DFT results

compound & space group & system & functional & remark & result \\
\hline
tetragonal AlW & P4/nmm, no. 129 & (101) surface, 11.3 Å thick & PBEsol & - & surface energy 3.00 J/m2 \\
kagome V3KSb5 & - & Sb-site As (As_Sb) (3-fold site), sublattice concentration 1/15 & r2SCAN+SOC & - & substitution energy -0.38 eV \\
L12 Ni3Si & - & - & LDA & - & density of states within about 0.4 eV of the Fermi level 0.641 states/eV per atom \\
tetragonal Sc4SiSe3 & I4/mmm, no. 139 & neutral Si antisite on the Se site (SiSe) (site 2 of 2), 32-atom supercell, elemental reference states & MS-PBEl & doubtful: it includes the strain energy of another functional's geometry & formation energy 1.70 eV \\